DFT results

Formula	Space group	Case	Functional	Result
tin cadmium telluride (SnCdTe₂)	R3̄m, no. 166	(112̄0) facet, 8.7 Å thick	DFT (LDA)	electronic density of states near the Fermi level (within about 0.2 eV) 0.132 states/eV per atom
ordered ZnS₀.₅Se₀.₅	R3m, no. 160	(112̄0) facet, 3.9 Å thick	HSE06@PBE	calculated electronic band gap 3.7 eV